First-principles data

Within DFT (r2SCAN), TiV2Si6 (space group #21) is found to have a modulus of rigidity of 151.2 GPa and a modulus of elasticity of 352 GPa.
neodymium orthoantimonate (space group #14) was studied in r2SCAN+rVV10, where its modulus of rigidity equals 51 GPa and its modulus of elasticity equals 139 GPa.